DFT results

Formula & Symmetry & Theory & Bulk modulus [GPa] \\
\hline
C$_{5}$MoTi$_{4}$ & R$\bar{3}$m & r2SCAN & 282 \\
NiV2Te2O10 & P-1 & r2SCAN+U & 68 \\